With DFT-r2SCAN, we obtain for tetragonal Cr5B3 (No. 140) a net magnetization of 0.0 μB/atom. With r2SCAN+rVV10, we obtain for monoclinic PbLu6Bi9Te24 (No. 8) a net magnetization of 0.0 μB/atom.